Simulation summary

[LDA (VWN)] IrPt (P4/mmm) (remark: doubtful: it includes the strain energy of another functional's geometry): enthalpy of mixing ΔH_mix with respect to pure Fm3̄m platinum and Fm3̄m iridium = 111.8 meV per atom
[PBEsol] Ir₃Pt (Pm3̄m) (remark: doubtful: it includes the strain energy of another functional's geometry): enthalpy of mixing ΔH_mix with respect to pure Fm3̄m platinum and Fm3̄m iridium = 101.4 meV per atom